Computed values

N on C's site with added H near the interface of nitrided SiO2 on the polar faces of 4H-SiC, d = 1.4 Å into 4H-SiC, interface 1, 4H-SiC (0001) (Si face)/nitrided SiO2 by HISS (remark: one site in one model; the same calculation in HSE06 missed its lab check) → transition level above valence band of 4H-SiC (0/-1) 3.57 eV